Calculated properties

| crystal | symmetry | method | result |
|---|---|---|---|
| In3Mg2Ca | P63/mmc | r2SCAN | per-atom electron population of the occupied In(5s) states 1.5; band center ε_5s − EF of occupied In states -5.34 eV; per-atom electron population of the occupied In(5p) states 2.7; band center ε_5p − EF of occupied In states -2.51 eV |
| In3Ag2Ba | Cmcm | r2SCAN | per-atom electron population of the occupied Ba(5p) states 6.0; band center ε_5p − EF of occupied Ba states -14.32 eV; per-atom electron population of the occupied Ag(4d) states 9.8; band center ε_4d − EF of occupied Ag states -5.19 eV; per-atom electron population of the occupied In(5s) states 1.2; band center ε_5s − EF of occupied In states -5.83 eV |
| In2Cu2PdFeZr2 | P-4m2 | r2SCAN | per-atom electron population of the occupied Cu(3d) states 9.7; band center ε_3d − EF of occupied Cu states -3.28 eV; per-atom electron population of the occupied In(5s) states 1.2; band center ε_5s − EF of occupied In states -6.47 eV; per-atom electron population of the occupied In(5p) states 2.7; band center ε_5p − EF of occupied In states -2.90 eV |
| VCrO2Cl2 | Pmm2 | r²SCAN+U+rVV10 | per-atom electron population of the occupied Cl(3p) states 5.4; occupied Cl 3p band center relative to the valence band maximum -3.09 eV |
| In4Ni2Er5 | Pbam | r2SCAN | per-atom electron population of the occupied In(5p) states 2.3; band center ε_5p − EF of occupied In states -2.35 eV |
| Rh3NiMn | Pnma | r2SCAN | per-atom electron population of the occupied Mn(3d) states 5.5; band center ε_3d − EF of occupied Mn states -2.89 eV; per-atom electron population of the occupied Ni(3d) states 8.7; band center ε_3d − EF of occupied Ni states -1.97 eV; per-atom electron population of the occupied Rh(4d) states 8.3; band center ε_4d − EF of occupied Rh states -2.89 eV |
| HNO3 | P21/c | r²SCAN+rVV10 | per-atom electron population of the occupied N(2p) states 1.9; occupied N 2p band center relative to the valence band maximum -7.43 eV; per-atom electron population of the occupied H(1s) states 0.4; occupied H 1s band center relative to the valence band maximum -8.56 eV; per-atom electron population of the occupied O(2p) states 4.4; occupied O 2p band center relative to the valence band maximum -3.11 eV |
| RuHBrCl6 | C2 | r²SCAN+rVV10 | per-atom electron population of the occupied Cl(3p) states 5.2; occupied Cl 3p band center relative to the valence band maximum -2.96 eV |
| VFeCa2O6 | P21/c | r²SCAN+U | per-atom electron population of the occupied Fe(3d) states 5.6; occupied Fe 3d band center relative to the valence band maximum -5.57 eV; per-atom electron population of the occupied V(3d) states 2.8; occupied V 3d band center relative to the valence band maximum -3.83 eV; per-atom electron population of the occupied O(2p) states 5.1; occupied O 2p band center relative to the valence band maximum -2.43 eV |
| HfTe5 (hafnium pentatelluride) | Cmcm | r²SCAN+rVV10 | per-atom electron population of the occupied Hf(5d) states 3.0; per-atom electron population of the occupied Te(5s) states 1.9; band center ε_5s − EF of occupied Te states -11.78 eV; per-atom electron population of the occupied Te(5p) states 4.1; band center ε_5p − EF of occupied Te states -3.45 eV |
| NiTiP2O8 | R3 | r²SCAN+U | per-atom electron population of the occupied O(2p) states 5.0; occupied O 2p band center relative to the valence band maximum -3.44 eV |
| GaIn2Sr | P4/nmm | r2SCAN | per-atom electron population of the occupied In(5s) states 1.3; band center ε_5s − EF of occupied In states -5.30 eV; per-atom electron population of the occupied In(5p) states 2.1; band center ε_5p − EF of occupied In states -2.84 eV; per-atom electron population of the occupied Ga(4s) states 1.2; band center ε_4s − EF of occupied Ga states -6.44 eV |